{"compound": "CaMgSi2O6 (amorphous)", "system": "reaction Si-O + HF → Si-F + H-O of one molecule with one Si-O bond, at one 1.6 Å bond picked as typical, with the attacked Si bonded to 4 O, and the leaving O to 1 Si, 1 Mg and 1 Ca at angles of 118° and 144° to the bond", "method": "PBE0-D3(BJ) on r2SCAN+rVV10 geometries", "remark": "a learned potential made the glass", "calculated electronic gap of the cell at k = 0 before the gas molecule enters [eV]": 6.59}
{"compound": "wurtzite-structure GaN containing 8.33 at.% lithium and 16.7 at.% zirconium relative to total cations", "system": "stress-free, single Ga36Zr8Li4N48 special quasirandom structure, collective polarization reversal through the hexagonal-BN-like intermediate", "method": "HSE06 on r2SCAN+rVV10 geometries", "remark": "not checked against measurements", "polarization switching barrier [meV per formula unit]": 263.2}
{"compound": "RuO2", "space_group": "P42/mnm", "system": "N at a vacancy trap on the Ru sublattice, N coordinated to 1 O, one O atom shifted from its own site onto the Ru sublattice", "method": "r2SCAN meta-GGA", "remark": "run without spin, though r2SCAN would give the crystal moments", "Bader charge on N [e]": 0.08, "Bader atomic volume of nitrogen [Å³]": 8.4}
{"compound": "silicon on the aluminum site near the interface of a-Al2O3 on a-SiO2", "system": "4-coordinated site (all O) in amorphous Al2O3, 1.7 Å away from interface 2", "method": "HSE06 hybrid DFT", "remark": "one site in one model; this method missed its lab check", "isotropic hyperfine coupling constant A_iso of the 27Al nucleus with the most spin density, charge state 0 [MHz]": 492.5}
{"compound": "Sb interstitial in amorphous SiBCN with an H content of 8%", "system": "ground-state site in each structural model, averaged over models", "method": "r2SCAN meta-GGA", "remark": "not checked against measurements; the glass is a bond-switching model; the guest binds to a flaw of the glass in some cells; charge or spin leaves the guest in some cells; an electronic state is unsure", "(0/-) acceptor level above the valence band [eV]": 1.64}
{"compound": "amorphous Ta2O5 with 4.7 OH groups/nm²", "system": "N atom (in C8H26HfN4; bonded to H, 2 C and Hf; donating an H bond to O; one of 2 alike) of reacted Hf(NMe2)4 (turned into C8H26HfN4 (with H2 from the slab, on O)), adsorbed at an areal density of 0.79/nm²", "method": "r2SCAN ΔSCF on r2SCAN+rVV10 geometries", "remark": "not checked against measurements; one small patch, and a learned potential made the glass; the surface is metastable, as it has a lower form; other products may be lower", "N 1s CLS vs. the N site with one Hf and 2 C as bonded neighbours in gas-phase TDMAHf [eV]": 1.88, "N 1s binding-energy shift excluding final-state relaxation (reference: N bonded to 2 C and Hf in the gas-phase Hf(NMe2)4 precursor) [eV]": 2.37, "core-hole screening contribution to the N 1s core-level shift with respect to N bound to 2 C and Hf in gas-phase TDMAH [eV]": -0.49}
{"compound": "a-InGaZnO (In:Ga:Zn = 1:1:4)", "system": "O atom (bonded to 1 In and 3 Zn; 2.67 Å from the defect) (the lower in coupling of 2 such) at an O vacancy with one H 4.2 Å away (charge -1; as H on metal; the missing O was bonded to 4 Zn; the metals nearest to the vacant site are Zn at 1.5 Å, Zn at 1.7 Å, In at 2.1 Å, Zn at 2.7 Å and Zn at 3.3 Å)", "method": "r2SCAN meta-GGA", "remark": "such values missed their lab check; a learned potential made the glass; it may ionize in a larger cell; metals trap two of the electrons, and in HSE06 such forms are almost never as stable as charge +1", "¹⁷O quadrupole coupling C_Q (eQV_zz/h) [MHz]": 1.59, "asymmetry parameter η of the electric field gradient tensor": 0.74}
{"compound": "amorphous gallium zinc oxide with an atomic Ga:Zn ratio of 1:5", "system": "Zn atom (bonded to 4 O; 3.52 Å from the defect) at an O vacancy with one H 2.3 Å away (charge -1; as H on metal; the missing O was bonded to 2 Ga and 1 Zn; the metals nearest to the vacant site are Ga at 1.6 Å, Ga at 1.8 Å, Zn at 2.5 Å, Zn at 2.9 Å and Zn at 3.3 Å)", "method": "LAK on r2SCAN geometries", "remark": "such values missed their lab check; a learned potential made the glass; metals trap two of the electrons, and in HSE06 such forms are almost never as stable as charge +1", "C_Q(⁶⁷Zn) [MHz]": 11.6}
{"compound": "formation of IrH(C2H5)I(CO)3 from IrH(CO)3 and CH3CH2I by gas-phase oxidative addition", "method": "ωB97X-D3(BJ)", "Hirshfeld charge at the Ir center of the product [e]": 0.09}
{"compound": "otherwise clean GaSb(110) surface", "system": "reaction Cl* + H* → HCl(g) (recombinative desorption) at two top atoms that face each other across a trough (Ga-Cl and Sb-H), 1.58 nm² supercell", "method": "transition-state theory on r2SCAN+rVV10", "remark": "this method missed its lab check on barriers; the products lie above the transition state", "log10(k/s⁻¹) at 400 °C": 9.3, "log10(k/s⁻¹) at 550 °C": 9.9, "log10(k/s⁻¹) at 700 °C": 10.4}
{"compound": "short-circuited Pt(111)/wurtzite Al0.67Sc0.33N(0001)/Pt(111) capacitor", "system": "8 cation planes thick, ordered alloy with zigzag chains of the rarer cation, fcc Pt strained to fit the film, abrupt single-domain model, polarized from bottom to top, with one added N atom in the layer of cation plane 5 from the bottom, one per 55 Å², neutral cell", "method": "r2SCAN+rVV10", "remark": "not checked against measurements", "closest N–Sc separation for the added N after ionic relaxation [Å]": 2.16, "distance from the added N to the nearest N (after relaxation) [Å]": 1.42, "closest N–Al separation for the added N after ionic relaxation [Å]": 1.86}
{"compound": "bixbyite In2O3", "space_group": "Ia-3", "system": "Mn on In's site, on the In site with 6 O neighbours at a mean 2.19 Å, net spin 3 μB at charge +1 and 4 μB at charge 0, in a metastable form at charge +1", "method": "r2SCAN meta-GGA", "remark": "such energies were too low in their lab check", "optical ionization energy (vertical) for electron detrapping from charge 0 [eV]": 1.34}
{"compound": "reaction NiCp(NO)* → Ni(NO)* + (Cp)* on Ni/Si-terminated NiSi(111) precovered with 2.6 N(CH3)2 per nm²", "system": "supercell area of 1.16 nm²", "method": "harmonic transition-state theory on RPBE//rev-vdW-DF2", "remark": "the layer rearranges into a higher form than its reference, and a lower one may exist; an adsorbed state may be short-lived; the path may rise further; only an estimate, as no saddle converged; may be too fast, as any rise to the separated fragments isn't counted; the reactant is unbound in this method, so this means little", "log10 of the forward rate coefficient in s⁻¹ at 200 °C": -4.7, "log10 of the forward rate coefficient in s⁻¹ at 300 °C": -1.7, "log10 of the forward rate coefficient in s⁻¹ at 400 °C": 0.4}
{"compound": "Al at the Ga site near the interface of pseudomorphic Al0.25Ga0.75N on a GaN(0001) substrate", "system": "1.6 Å into the GaN from interface 2, the N face, (000-1), of GaN against Al0.25Ga0.75N, at a site bonded to 4 N, Fermi level at the VBM of GaN, against fcc Al and α-Ga", "method": "r2SCAN meta-GGA", "remark": "one site in one model; not checked against measurements", "formation energy of the defect with charge q = 0 [eV]": -1.92}
{"compound": "P21/c HfO2 with 9.38% of the cations replaced by Ga and 9.38% by V", "system": "cell and ions relaxed to zero stress, single Hf26Ga3V3O64 SQS cell", "method": "HSE06 hybrid DFT", "mean static dielectric constant at fixed strain": 20.3, "smallest eigenvalue of the static ε_r tensor at zero strain change": 15.8, "median principal value of the static relative permittivity tensor, constant strain": 21.2, "largest principal low-frequency dielectric constant, clamped (fixed strain)": 24.0}
{"compound": "Ag", "space_group": "Fm-3m", "system": "Ga migration by the vacancy mechanism, path: the lowest for long-range travel, on Ag's site, paired with a vacancy of Ag", "method": "RPBE", "remark": "the same calculation in PBEsol missed its lab check", "migration volume ΔV_m = ∂E_m/∂P [Å³]": 3.1, "rate of change of the diffusion barrier with equibiaxial tensile strain in the (111) plane, lowest value over orientations [meV/%]": -21, "strain derivative of the migration barrier for biaxial strain in the (111) plane (tensile positive), maximum over orientations [meV/%]": -3, "minimum strain derivative of the migration barrier over orientations, uniaxial stress along [100] (tensile strain positive) [meV/%]": -37, "(∂E_m/∂ε)_max over orientations, uniaxial stress along [100], tension positive [meV/%]": 15}
{"compound": "bare 4H-SiC(11-20)", "system": "C atom (in CH3O; bonded to 3 H and O) of reacted MeOH (split into CH3O (on Si) and H (on C)), coverage 0.93 per nm²", "method": "PBEsol ΔSCF on r2SCAN+rVV10 geometries", "remark": "not checked against measurements; other products may be lower", "C 1s binding energy shift relative to C bonded to 3 H and O in gas-phase methanol [eV]": -1.45}
{"compound": "clean TiN(100)", "system": "ordered monolayer of the thiol C11H22S (R-SH → RS* + ½ H2, R = undec-10-enyl), molecular coverage 3.2 nm⁻², 2 per periodic cell", "method": "BEEF-vdW on rev-vdW-DF2 geometries", "remark": "not checked against measurements", "per-molecule reaction energy ΔE_r (from the uncoated surface and gaseous reactant, ΔE_r < 0 favorable) [eV]": -1.60, "Φ_bare [eV]": 3.14}
{"compound": "Al- and W-codoped o-ZrO2 (Pca2₁), Al at 6.25% and W at 3.12% of the cation sublattice", "system": "zero stress, single Zr29Al2WO64 SQS, homogeneous polarization switching via the tetragonal phase", "method": "HSE06 on r2SCAN+rVV10 geometries", "remark": "not checked against measurements; the tetragonal structure is distorted", "polarization switching barrier [meV per formula unit]": 24.7}
{"compound": "rhombohedral LaAlO3", "space_group": "R-3c", "system": "F on O's site next to Mg on Al's site, in its lowest form at each charge", "method": "HSEsol", "remark": "rough, as the host's stress is far from linear; not checked against measurements", "rate of change with pressure of E_T − E_V for the (+2/+1) level [meV/GPa]": -9, "rate of change with pressure of E_C − E_T for the (+2/+1) level [meV/GPa]": -3}
{"compound": "gaseous POCl2", "system": "name: dichlorooxophosphorus", "method": "G0W0@ωB97X-D3(BJ)//ωB97X-D3(BJ)", "remark": "not checked against measurements", "binding energy of occupied level 1, counted from the highest, with levels of like energy grouped [eV]": 10.3, "binding energy of occupied level 2, counted from the highest, with levels of like energy grouped [eV]": 12.2, "binding energy of occupied level 3, counted from the highest, with levels of like energy grouped [eV]": 12.4, "binding energy of occupied level 4, counted from the highest, with levels of like energy grouped [eV]": 12.8, "binding energy of occupied level 5, counted from the highest, with levels of like energy grouped [eV]": 12.9, "binding energy of occupied level 6, counted from the highest, with levels of like energy grouped [eV]": 13.1}
{"compound": "monoclinic HfO2", "system": "defect pair of Sn replacing Hf and the N interstitial (Sn_Hf–N_i), charge state 0, total spin 1/2, approximate point group C1", "method": "PBEsol on HSE06 geometries", "combined contribution of all hafnium atoms to the net spin magnetisation [electrons]": 0.04, "combined contribution of all nitrogen atoms to the net spin magnetisation [electrons]": 0.49, "combined contribution of all oxygen atoms to the net spin magnetisation [electrons]": 0.47, "combined contribution of all tin atoms to the net spin magnetisation [electrons]": 0.00}
{"compound": "O dangling bond (backed by two Hf) near the interface of amorphous HfO2 on monolayer MoS2", "system": "at a depth of 1.5 Å in amorphous HfO2 from interface 2", "method": "r2SCAN+rVV10", "remark": "one site in one model; a metastable level in HSE06; the same calculation in HSE06 missed its lab check", "E_t − E_V (0/-1, ML MoS2) [eV]": 0.21}
{"compound": "HfF4 (100) with one HfF4 unit added", "system": "reaction Hf* + 4 F* + 4 SiH4(g) → HfH4(g) + 4 SiH3F(g) at the added Hf atom (originally bonded to 6 F), 1.52 nm² supercell", "method": "RPBE//r2SCAN+rVV10", "remark": "r2SCAN+rVV10 missed its lab check on which materials etch", "net reaction energy per atom removed [eV]": 4.92}